Simulation summary

[ωB97X-D3(BJ)] gaseous Sn(NEtMe)3, name: tris(ethylmethylamido)tin: centre-to-ligand Sn–N distance = 2.045 angstrom, minimum bond angle θ(N–Sn–N) = 102 degrees, largest N–Sn–N bond angle = 105 degrees
[B3LYP-D4/C-PCM] the first transition state in the aqueous cleavage of the Sn-N bond of Sn(OH)3-NHSn(OH)3 (a cluster model of the oxidised surface of a nitride of Sn) by H3PO4, 3 further explicit waters, etchant at 1 mol/L, a path on which the metal first binds the new group; at this point: Sn-O forms: distance between the central Sn and the leaving N = 2.129 angstrom, absolute value of the imaginary frequency = 61 cm^-1, incipient Sn–O bond length = 2.713 angstrom, angle between the incoming and leaving groups at the reaction center = 74 degrees
[ωB97X-D3(BJ)] the product complex of the gas-phase ligand exchange Sn(N(CH3)2)4 + AlH3 → SnH(N(CH3)2)3 + AlH2(N(CH3)2), singlet: Sn–N separation for the bond that undergoes scission in the reaction = 2.38 angstrom, Mayer bond order of the Sn–N bond broken in the reaction = 0.37, Al–H separation for the bond that undergoes scission in the reaction = 4.02 angstrom, Mayer bond order of the Al–H bond broken in the reaction = 0.00, Sn–H distance (bond formed in the reaction) = 1.71 angstrom, Mayer bond order (MBO) of the Sn–H bond created during the reaction = 0.95